DFT results

r2SCAN+rVV10 predicts that Cs4RbBiNbO3 (space group Cmc21, no. 36) has a theoretical density of 4.12 g/cm^3, an E_hull (compound itself excluded from the hull) of 91 meV atom⁻¹, a cohesive energy E_c of 3.75 eV per atom and a total density of states (TDOS) at E_F of 0.14 per eV per atom. DFT (r2SCAN) gives a (001) slab of KNaLa2TiVO8 (space group P4mm, no. 99) a surface formation energy of 0.21 J/m2. DFT (r2SCAN) predicts that Mo24Se31 (space group P-1) has a net magnetization of 0.00 μ_B/atom. r2SCAN+U+rVV10 predicts that CuTaO3 (space group R-3c) has a theoretical density of 8.85 g/cm^3 and an E_hull (compound itself excluded from the hull) of 33 meV atom⁻¹.